First-principles data

With r²SCAN+rVV10, we obtain for hydrogen at the coherent interface between copper (111) and bilayer hexagonal BN (one solute per 0.66 nm² of interface, lattice-matched at 1:1 surface cells with a 0° twist, mismatch strain of 0.7% and 0.7% taken up by BN) (remark: the same calculation in r2SCAN missed its lab check; an idealized interface, with no sites tried inside the BN; may not be fully relaxed; includes a transfer of charge that parted faces wouldn't have) a Rice-Wang change in the work of separation per solute atom (negative if embrittling) (solute on the BN fracture surface) of 2.47 eV and a change in the work of separation per area (solute on the BN fracture surface) of 0.60 J/m².
Calculations on an O atom (bonded to 2 Ga and 1 Zn; 1.60 Å from the defect) at an O vacancy (charge 0; the missing O was bonded to 3 Ga; nearest metals Ga at 1.5 Å, Ga at 1.9 Å, Ga at 2.1 Å, Zn at 3.2 Å and Zn at 3.6 Å) in amorphous Ga-Zn oxide (Ga:Zn = 1:1) with r²SCAN (remark: not checked against measurements; a learned potential made the glass; includes a lasting rearrangement of the glass; with the core hole its sign may differ) yield an initial-state O 1s binding-energy shift (relative to its element's mean in the defect-free film) of -0.16 eV and an initial-state O 1s binding-energy shift (relative to the same atom without the defect) of -0.07 eV.